{"formula": "Hf1 O4 Si1", "sg": "No. 141", "case": "silicon antisite on the hafnium site (SiHf), charge +1, spin 1/2, about C1 symmetry, nucleus: O with 1 Si at 1.57 Å and 1 Hf at 2.05 Å, 2.57 Å from the atom with the most spin", "xc": "HSE", "remark": "a lower, rearranged state exists", "net p spin on the atom (in its PAW sphere) [electrons]": 0.084}
{"formula": "Hf1 O4 Zr1", "sg": "No. 65", "case": "oxygen-site phosphorus (PO), on the 4g site with 1 Hf + 2 Zr neighbours at a mean 2.10 Å, in the growth that favours it most, with chemical potentials relative to the elements of 0 eV for P and -3.99 eV for O", "xc": "r2SCAN with HSE06 band edges", "remark": "the host itself is unstable; the chemical potentials are unsure; not checked against measurements", "formation energy with Fermi level at valence band top (charge +4) [eV]": -8.29, "formation energy with Fermi level at valence band top (charge +3) [eV]": -5.57, "formation energy with Fermi level at valence band top (charge +1) [eV]": 1.03, "formation energy with Fermi level at valence band top (charge 0) [eV]": 4.22, "formation energy with Fermi level at valence band top (charge -1) [eV]": 6.97}
{"formula": "La5Ru2", "sg": "C2/c", "case": "r2SCAN structure, axes b < c < a", "xc": "r2SCAN + Boltzmann transport with a constant relaxation time", "remark": "this method missed its lab check on Hall coefficients for a constant mean free path", "ordinary weak-field Hall coefficient at 295 K (negative if electron-like) (averaged over directions) [×10⁻¹⁰ m³/C]": -0.711}
{"formula": "bare Ru(0001)", "case": "reaction MoF6 → MoF5* + F* (dissociative adsorption), 1.01 nm² cell", "xc": "r2SCAN+rVV10", "remark": "this method missed its lab check on barriers; a barrierless path may exist", "activation barrier (from the adsorbed state) [eV]": 0.05, "transition-state energy (relative to the separated reactants) [eV]": -2.28, "reverse barrier [eV]": 0.47, "overall barrier (largest rise from any state to a later one) [eV]": 0.05}
{"formula": "bare TiN(100)", "case": "O atom (bonded to H and O, and to Ti of the surface) of intact adsorbed H2O2, coverage 0.86 per nm²", "xc": "r2SCAN+rVV10", "remark": "at best metastable, as a reacted form is lower", "bond length O-H [Å]": 0.97, "bond length O-O [Å]": 1.46, "bond length O-Ti (to the surface) [Å]": 2.26, "height above the adsorbate-free surface's top heavy atom [Å]": 2.2}
{"formula": "InGaZnO4 (amorphous, quench rate = 3 K/ps)", "case": "Ga atom (neighbours O at 1.81, 1.88 and 1.93 Å; H at 1.53 Å; nearest metal Zn at 2.77 Å; 1.53 Å from the defect) at an O vacancy holding two H (charge 0; as two H on metals; the missing O was bonded to 2 In and 1 Zn; nearest metals In at 2.0 Å, In at 2.1 Å, Zn at 2.2 Å, Ga at 2.9 Å and Zn at 3.3 Å)", "xc": "r2SCAN ΔSCF", "remark": "not checked against measurements; a learned potential made the glass", "core-level Ga 2p binding-energy shift (relative to its element's mean in the defect-free film) [eV]": -0.03}
{"formula": "hydrogenated amorphous silicon carbonitride (SiCN:H) with 39% H (modelled as Si36N22C28H54)", "case": "reaction Si-CH3 + H2 → Si-H + CH4 of one molecule with one Si-CH3 bond, at one 1.87 Å bond picked as typical, with the attacked Si bonded to 1 H and 3 C, and the leaving C to 3 H and 1 Si at angles of 105°, 113° and 114° to the bond", "xc": "r2SCAN+rVV10", "remark": "the glass is a bond-switching model; other bonds change too", "zero-point correction to the transition-state energy (relative to the free gas and the empty glass) [eV]": 0.12}
{"formula": "adatom-reconstructed clean Si(111)-2×2", "case": "neutral Al atom on Si's site, 1.54 nm² cell", "xc": "RPBE//r2SCAN+rVV10", "remark": "r2SCAN+rVV10 missed its lab check; the reference has a trapped carrier, so it depends on that one's depth", "segregation energy from the sixth atomic layer to an adatom's place (negative if favourable) [eV]": -1.12, "segregation energy from the sixth atomic layer to the top atomic layer (a site that bears an adatom) (negative if favourable) [eV]": -0.71, "segregation energy from the sixth atomic layer to the top atomic layer (a threefold site) (negative if favourable) [eV]": -0.53, "segregation energy from the sixth atomic layer to the second atomic layer (negative if favourable) [eV]": -0.46, "segregation energy from the sixth atomic layer to the third atomic layer (negative if favourable) [eV]": -0.31}
{"formula": "Ir", "sg": "No. 225", "case": "iron replacing iridium at the 60-degree (1/2)⟨110⟩ dislocation, Burgers vector 1/2⟨110⟩, line along ⟨110⟩, glide plane (111), one defect per 8.1 Å of line", "xc": "r2SCAN on PBEsol geometries", "remark": "this method missed its lab check in other metals", "binding energy to the dislocation (positive if they attract) [eV]": 0.41}
{"formula": "zinc-blende InP", "sg": "F-43m", "case": "O on P's site, charge +1, no free-carrier scattering, 1e20 defects/cm³", "xc": "HSE06 (partly with r2SCAN force constants) + T-matrix and Boltzmann transport", "remark": "the same calculation in r2SCAN missed its lab check on dopants that give free carriers; the defect's scattering is probably a little low; the change in the bonds probably reaches beyond the atoms calculated", "mean phonon-defect scattering rate from the force-constant change alone (0.5 THz) [ns⁻¹]": 0.0032, "mean phonon-defect scattering rate from the force-constant change alone (1 THz) [ns⁻¹]": 0.15, "mean phonon-defect scattering rate from the force-constant change alone (1.5 THz) [ns⁻¹]": 2.3, "mean phonon-defect scattering rate from the force-constant change alone (2 THz) [ns⁻¹]": 17, "mean phonon-defect scattering rate from the force-constant change alone (3 THz) [ns⁻¹]": 27}
{"formula": "octafluorocyclobutane adsorbed on α-cristobalite SiO2(101) with 2.4 OSiMe3 and 2.4 OH per nm²", "case": "coverage 0.61 per nm², intact", "xc": "HSE06-D3//r2SCAN+rVV10", "remark": "not checked against measurements; distant slab atoms move, so it may depend on the cell's size; one of several forms of this termination", "adsorption energy (negative if bound) [eV]": -0.14}
{"formula": "Mo(N(CH3)2)4 adsorbed on Mo(110) precovered with 11.4 O per nm²", "case": "1.75 nm² cell", "xc": "rev-vdW-DF2", "remark": "includes a transfer of charge that depends on the cell, and is probably overstated; an adsorbed state may be short-lived; it may split as it lands; the layer has a lower arrangement that the search missed", "longest Mo-N bond length within the adsorbate [Å]": 1.95, "C-N bond length within the adsorbate [Å]": 1.46}
{"formula": "sublimation Sm(C2H12B2N)3(s) → Sm(C2H12B2N)3(g) (C2H12B2N has SMILES [BH3-][N+]([BH3-])(C)C)", "case": "chain structure, space group P21/c, 4 formula units per primitive cell", "xc": "rev-vdW-DF2", "remark": "this method missed its lab check on differences between like compounds; this functional's sublimation energies depend on the pseudopotentials", "static sublimation energy (no vibrations) [kJ/mol]": 137.1, "sublimation enthalpy at 298 K (estimated as the static energy minus 2RT) [kJ/mol]": 132.1}
{"formula": "the gas-phase dissociation CHFBrI⁺ (rearranged) → CHFI⁺ + Br", "xc": "ωB97M-V//ωB97X-D3(BJ)", "remark": "not checked against measurements", "dissociation energy at 0 K [eV]": 1.09}
{"formula": "*CH3N(CH2)CH2C(CH2)O + *O → *CH2N(CH2)CH2C(CH2)O + *OH on Cu(111)", "xc": "harmonic transition-state theory on rev-vdW-DF2", "remark": "this method missed its lab check on barriers", "log10 of the forward rate constant in s⁻¹ (200 °C, per site at unit coverages)": 8.2, "log10 of the forward rate constant in s⁻¹ (300 °C, per site at unit coverages)": 9.2, "log10 of the forward rate constant in s⁻¹ (400 °C, per site at unit coverages)": 10.0, "log10 of the backward rate constant in s⁻¹ (300 °C, per site at unit coverages)": 8.9}
{"formula": "gas-phase reaction ReH(CO)5 → ReH(CO)4 + CO", "xc": "ωB97M(2)//PBE0-D3(BJ)", "remark": "not checked against measurements", "bond dissociation enthalpy at 298 K [kJ/mol]": 204.1}
{"formula": "gaseous Si(OMe)3(OtBu)", "case": "name: (tert-butoxy)trimethoxysilane", "xc": "ωB97M-V//ωB97X-D3(BJ)", "change in the cation's energy on relaxing from the neutral's geometry [eV]": -0.85}
{"formula": "amorphous indium-zinc oxide (1:3 In:Zn)", "case": "Zn atom (neighbours O at 1.93, 1.98 and 2.00 Å; H at 1.69 Å; nearest metal Zn at 2.79 Å; 1.69 Å from the defect) at an O vacancy holding two H (charge +2; as one H on metal and a hydroxyl; the missing O was bonded to 1 In and 3 Zn; nearest metals Zn at 1.9 Å, Zn at 1.9 Å, In at 2.4 Å, Zn at 2.5 Å and Zn at 3.0 Å)", "xc": "r²SCAN", "remark": "not checked against measurements; a learned potential made the glass; without the cell's charged background, about 0.2 eV higher per unit of positive charge; with the core hole its sign may differ", "initial-state Zn 1s binding-energy shift (relative to its element's mean in the defect-free film) [eV]": 1.18, "initial-state Zn 1s binding-energy shift (relative to the same atom without the defect) [eV]": 1.01}
{"formula": "monoclinic (P21/c) ZrO2 with Sc on 6.25% of the cation sites and F on 3.12% of the anion sites", "case": "stress-free, one quasi-random Zr30Sc2O62F2 cell", "xc": "HSE", "remark": "not checked against measurements", "computed band gap (counting any defect levels) [eV]": 5.38}
{"formula": "clean (100)-oriented tungsten surface", "case": "one impact of a neutral 15 eV He atom, incident along the normal, on a line that passes 1.46 Å from W at the top and 1.59 Å from W at the top, slab at 0 K, depths below the host's highest atom, negative above it", "xc": "r2SCAN molecular dynamics", "remark": "one trajectory, not a mean", "gain in potential energy (at 17.8 fs) [eV]": 13.25, "gain in potential energy (at 18.4 fs) [eV]": 12.63, "gain in potential energy (at 37 fs) [eV]": 8.36, "gain in potential energy (at 56.4 fs) [eV]": 9.08, "gain in potential energy (at 70.9 fs) [eV]": 5.31, "gain in potential energy (at 84.9 fs) [eV]": 4.69}
{"formula": "SiI + I⁻ channel of DEA to gaseous SiI2", "xc": "r2SCAN-D4//ωB97X-D3(BJ)", "remark": "not checked against measurements", "thermochemical threshold energy at 0 K [eV]": -0.16}
{"formula": "C", "sg": "No. 227", "case": "manganese interstitial (Mn_i), charge +1, no free-carrier scattering", "xc": "PBEsol (partly with r2SCAN force constants) + T-matrix and Boltzmann transport", "remark": "the same calculation in r2SCAN missed its lab check on dopants that give free carriers; from a small supercell, whose images affect the defect strongly; rough, as a distortion around the defect is nearly unstable", "lattice thermal conductivity at 300 K (1e17 defects/cm³) [W/(m K)]": 2270, "lattice thermal conductivity at 300 K (1e18 defects/cm³) [W/(m K)]": 2000, "lattice thermal conductivity at 300 K (1e19 defects/cm³) [W/(m K)]": 1120, "lattice thermal conductivity at 300 K (1e20 defects/cm³) [W/(m K)]": 329}
{"formula": "W substitutional for Si at the C11b WSi2 (211) twin boundary", "case": "substituting on the most compressed Si site, one antisite atom per 0.85 nm²", "xc": "r²SCAN", "remark": "not checked against measurements", "segregation energy from a substitutional site in bulk WSi2 (negative if bound) [eV]": -1.95}
{"formula": "solid Co(C13H14) (C13H14 has SMILES c1c[cH-]c(CCCc2ccc[cH-]2)c1)", "case": "molecular crystal, space group Pc, 2 formula units per primitive cell", "xc": "rev-vdW-DF2", "mean Co-C bond length [Å]": 2.090, "shortest intermolecular C-H contact [Å]": 2.68, "shortest intermolecular C-C contact [Å]": 3.32, "shortest intermolecular H-H contact [Å]": 2.29, "shortest intermolecular Co-C contact [Å]": 4.07}